First-principles data

reduced-density amorphous InGaZnO4 (ρ = 5.53 g cm⁻³), 24 Ga atoms, sample 3, generated by quenching, no defect introduced by LAK on r2SCAN geometries (remark: such values missed their lab check; a learned potential made the glass) → mean absolute ⁷¹Ga NQCC (C_Q) over all Ga nuclei 16.0 MHz, site-averaged magnitude of the ⁷¹Ga NMR quadrupolar coupling C_Q (19 sites with 4 O in the first coordination shell) 16.4 MHz, site-averaged magnitude of the ⁷¹Ga NMR quadrupolar coupling C_Q (5 sites with 5 O in the first coordination shell) 14.7 MHz
amorphous phase of In-Ga-Zn-O with 10:1:1 cation stoichiometry, 6 Ga atoms, sample 4, generated by quenching, no defect introduced by HSE06 on r2SCAN geometries (remark: such values missed their lab check; a learned potential made the glass) → mean absolute ⁷¹Ga NQCC (C_Q) over all Ga nuclei 13.3 MHz, site-averaged magnitude of the ⁷¹Ga NMR quadrupolar coupling C_Q (5 sites with 4 O in the first coordination shell) 13.6 MHz
amorphous Ga2O3, 72 Ga atoms, sample 1, generated by quenching, no defect introduced by r²SCAN (remark: such values missed their lab check; a learned potential made the glass) → mean absolute ⁷¹Ga NQCC (C_Q) over all Ga nuclei 16.1 MHz, site-averaged magnitude of the ⁷¹Ga NMR quadrupolar coupling C_Q (33 sites with 4 O in the first coordination shell) 16.8 MHz, site-averaged magnitude of the ⁷¹Ga NMR quadrupolar coupling C_Q (34 sites with 5 O in the first coordination shell) 15.7 MHz, site-averaged magnitude of the ⁷¹Ga NMR quadrupolar coupling C_Q (5 sites with 6 O in the first coordination shell) 14.3 MHz